Calculated properties

Within RPBE on rescaled PBEsol geometries, a foreign W atom on the (111) crystal face of Rh in No. 225 (substitutional W in the topmost Rh layer at the base of a close-packed step (type B, triangular microfacet), W–W spacing 8.0 Å along the step, unreconstructed vicinal (332) with 12.3 Å terraces) is found to have a W site moment, m(W) of 0.0 Bohr magnetons.
Within optB88-vdW on rev-vdW-DF2 geometries, an ordered monolayer of the aminosilane C14H16F17NSi (O-H* + R-SiMe2(NMe2) → O-SiMe2R* + HNMe2, R = 1H,1H,2H,2H-perfluorodecyl) on hydroxylated rutile SnO2(110), with 4.7 terminal OH and 4.7 bridging OH per nm² (molecules packed at 2.33 per nm², 1 to a cell) (remark: this kind of calculation missed its lab check; sensitive to the slab's thickness; such changes were mostly too negative) is found to have a ΔΦ (vacuum level shift, no band bending) of 0.49 eV.
The band of the W-O stretch of O bonded to Mo and three W (mixed with the antisymmetric W-O stretch of O bonded to Mo and three W; antisymmetric Mo-O stretch of O bonded to Mo and three W; the 3rd highest in wavenumber of 3 such; one mode per cell) at the reacting site after the step MoO2Cl* → MoO2* + Cl* (earlier: MoO2Cl2 dissociates at its bond to Cl) on bare W(110) (1.1 nm² cell) was studied in rev-vdW-DF2 (remark: other bonds also changed, which the equation doesn't show; the product may have lower forms), where its average interatomic distance in the bonds that stretch equals 2.171 Å.
A recoiling In atom in InP in F-43m (bonded to 4 P, 144-atom cell at 0 K, kicked along [-1 -0.72 0.65], 11° from pointing at a bonded neighbour, on a line that passes 0.5 Å from the P atom 2.5 Å ahead, one trajectory after a recoil of 17.2 eV) was studied in r²SCAN (remark: not checked against measurements), where its stored defect energy after relaxation equals 6.05 eV.
A Si vacancy (charge 0; 1.7 Å into the Si0.75Ge0.25 from the Si0.75Ge0.25/SiO2 interface at the channel's upper face; nearest its centre are O at 1.2 Å, Si at 2.1 Å and Ge at 2.2 Å) in a stack of HfO2/SiO2 gate stack on Si0.75Ge0.25(001) biaxially strained to Si was studied in PBEsol on HSE06 geometries (remark: atoms' shifts narrowly missed their lab check; one small model of the interface; the alloy is an ordered stand-in; atoms move off their sites), where its defect-induced initial-state O 1s core-level shift for one atom 1.2 Å from the defect center equals 0.19 eV, its defect-induced initial-state Si 2p core-level shift for one atom 2.1 Å from the defect center equals 0.63 eV, its defect-induced initial-state Ge 2p core-level shift for one atom 2.2 Å from the defect center equals 0.12 eV, its defect-induced initial-state Si 2p core-level shift for one atom 2.2 Å from the defect center equals 0.34 eV, its defect-induced initial-state Si 2p core-level shift for one atom 2.3 Å from the defect center equals 0.49 eV and its defect-induced initial-state O 1s binding-energy shift averaged over 2 atoms 3.3 Å from the defect center equals -0.04 eV.
Within ωB97X-V, an intermediate of the gas-phase ligand exchange MoO2(acac)2 + SiH3N(CH3)2 → MoO2(N(CH3)2)(acac) + SiH3OC(CH3)(CHC(CH3)(O)) (singlet, with both the old and the new bonds; acac: acetylacetonate) is found to have a Si–O separation for the bond created by the reaction of 1.86 Å and a Mayer bond order of the new Si–O bond made by the reaction of 0.76.
Chlorine at an interstitial site (Cl_i) in 4H-CSi (4H polytype, +1 charge state, free-carrier scattering neglected, directionally averaged) was studied in HSE06 (partly with r²SCAN force constants) + T-matrix and Boltzmann transport (remark: the same calculation in r2SCAN missed its lab check on dopants that give free carriers; the defect's scattering is probably a little low), where its concentration of defects at which the phonon thermal conductivity at room temperature falls by 10% equals 3.9e+18 cm⁻³ and its concentration of defects at which the phonon thermal conductivity at room temperature falls by 50% equals 8.1e+19 cm⁻³.
Within ωB97X-D3(BJ), the pre-reaction complex of the gas-phase protolysis ReCl5 + H2O2 → Re(OOH)Cl4 + HCl (spin multiplicity 3) is found to have a H–Cl separation for the bond created by the reaction of 2.21 Å and a Mayer bond order of the new H–Cl bond made by the reaction of 0.09.
Within HSE06, an indium–tantalum defect pair (In_Hf–Ta_Hf) in monoclinic HfO2 in No. 14 (charge -1, spin 1/2, about C1 symmetry, nucleus: Hf with 7 O at 2.05 to 2.25 Å, 3.43 Å from the atom with the most spin) is found to have a site spin magnetisation (Voronoi-cell integration) of 0.007 electrons and a d-orbital spin population in the atom's PAW sphere of 0.007 electrons.
Within r²SCAN, an aluminum–yttrium defect pair (Al_Zr–Y_Hf) in ordered Hf0.5Zr0.5O2 in No. 7 (polar orthorhombic phase, alternating Hf/Zr (001) layers, charge state 0) (remark: such values missed their lab check) is found to have an initial-state ΔBE(O 1s) vs. defect-free crystal (single atom at r = 1.3 Å from defect center) of -0.50 eV, an initial-state ΔBE(O 1s) vs. defect-free crystal (single atom at r = 1.4 Å from defect center) of 2.48 eV, an initial-state ΔBE(O 1s) vs. defect-free crystal (single atom at r = 2.0 Å from defect center) of 2.53 eV, an initial-state ΔBE(O 1s) w.r.t. perfect crystal (one atom at r = 2.7 Å from defect center, 3rd highest value of 3 site types at this r) of -0.30 eV, an initial-state O 1s core-level binding energy shift relative to the pristine crystal for an atom 2.7 Å from the defect center (2nd highest value among 3 inequivalent site types at that distance) of -0.20 eV and an O 1s binding energy shift from the defect-free crystal in the initial-state approximation, for one atom 2.7 Å from the defect centre (highest value of 3 site types at this distance) of -0.03 eV.
Within ωB97M-V/C-PCM//B3LYP-D4, the aqueous SiF3-OSiH3 + H3PO4 reaction (Si–O cleavage, SiO2 cluster model) (explicit solvation by 2 further H2O, 1 mol dm⁻³ etchant, by an associative mechanism) (remark: this method missed its lab check; in ωB97M-V/SMD it lies below a neighboring minimum, so is no barrier from that side) is found to have a first transition-state free energy referenced to the reactants at infinite separation (silicon–oxygen bond formation, 25 °C) of 22.9 kJ mol⁻¹ and a free energy of the third activated complex (H transfer) relative to the sum of the individual reactant free energies at 25 °C of 21.9 kJ mol⁻¹.
I transfer to the surface (SiH2I2* → SiH2I* + I*) on the Si-terminated TaSi2(10-12) slab with a preadsorbed Br layer of 7.9 atoms nm⁻² (slab area 1.53 × 10⁻¹⁴ cm² per cell) was studied in harmonic transition-state theory on r²SCAN+rVV10//rev-vdW-DF2 (remark: the same calculation in rev-vdW-DF2 missed its lab check on clean surfaces' barriers; the surface itself rearranges; an adsorbed state may be short-lived; it may split as it lands; the layer has a lower arrangement that the search missed; the layer rearranges into a higher form than its reference, and a lower one may exist; may include a further rebuilding of the surface; only an estimate, as no saddle converged), where its log₁₀ of the forward rate constant kf (s⁻¹) at 200 °C equals -17.5, its log₁₀ of the forward rate constant kf (s⁻¹) at 300 °C equals -12.3 and its log₁₀ of the forward rate constant kf (s⁻¹) at 400 °C equals -8.8.